First-principles data

| compound | space group | method | C44 [GPa] | Poisson's ratio (Voigt–Reuss–Hill average) | speed of sound (longitudinal, polycrystalline) [km/s] | shear sound speed (polycrystalline) [km/s] | elastic Debye temperature θD [K] | observed |
|---|---|---|---|---|---|---|---|---|
| tetragonal CuCsF3 | No. 127 | SevenNet-0 (machine-learned potential) | 17.83 | 0.285 | 2.859 | 1.567 | 200.4 | - |
| Ta2W3 | P4/mmm | EAM (force field) | 127.8 | 0.306 | 4.711 | 2.489 | 324.9 | Ta0.40W0.60 (alloy, A2 (bcc), Im-3m): Debye temperature = 317 K (calorimetric, low-temperature limit) |